DFT results

We ran RPBE//rev-vdW-DF2 on the surface reaction CHCHCHCHCHCO_ads → CHCHCHCHCH_ads + CO_ads over Rh(100) and found that its forward activation barrier from the adsorbed reactant is 0.42 eV.
We ran r²SCAN on a C_N-V_N pair in cubic boron nitride (at the global minimum of its migration energy profile) (remark: not checked against measurements) and found that its minimum principal component of the elastic dipole tensor for q = 0 (positive = expansive) is 0.4 eV, its second-largest principal component of the elastic dipole tensor for charge state 0 (positive if the defect expands the lattice) is 1.5 eV and its highest principal component of the elastic dipole tensor, P_max (charge state 0, positive for expansion of the host) is 4.7 eV.
We ran PBEsol on rescaled r2SCAN geometries on cleavage through a sheet of Sn on Mo sites in the (100) plane of Mo (space group Im-3m) (2.52 Sn per nm² or 1 per 4 primitive cells of the plane, neutral cell, cut between atomic planes 1.58 Å apart) (remark: not checked against measurements; may be of another magnetic state) and found that its relaxed cleavage energy (sum over both faces) is 5.88 J/m^2.
When the reaction Zr* + 4 F* + 2 Htfac(g) → Zr vacancy + ZrF2(tfac)2(g) + 2 HF(g) (tfac = trifluoroacetylacetonate) at a top Zr atom (originally bonded to 6 F) on β-ZrF4(100) surface (1.54 nm^2 surface supercell) is calculated with HSE06-D3(BJ)//r2SCAN+rVV10 (remark: r2SCAN+rVV10 missed its lab check on which materials etch), the energy of the overall reaction per atom removed is 2.73 eV.